{"formula": "otherwise H-terminated Si(110)", "case": "band of the bend of SiH bonded to three Si (2 modes per cell) at the reacting site after the step SiH3* → SiH* + H2(g) (at two bonded surface atoms (Ge-SiH3 and Ge-H)), computational cell 1.3 nm² in area", "xc": "PBEsol", "remark": "not checked against measurements; the product may have lower forms", "out-of-plane IR intensity per cell [km/mol]": 1.7}
{"formula": "amorphous SiO2 with 4.1 OH per nm²", "case": "band of the O-H stretch of hydrogen-bonded OH bonded to Si (the lower in wavenumber of 2 such; one mode per cell) at the reacting site before the step O-H* + O-SiCl3* → (O)2SiCl2* + HCl (earlier: SiCl4 binds at O-H and loses Cl as HCl), 1.5 nm² cell", "xc": "PBEsol", "remark": "not checked against measurements; one small patch, and a learned potential made the glass; rough, from few k-points", "IR intensity per cell summed over both in-plane directions [km/mol]": 2100}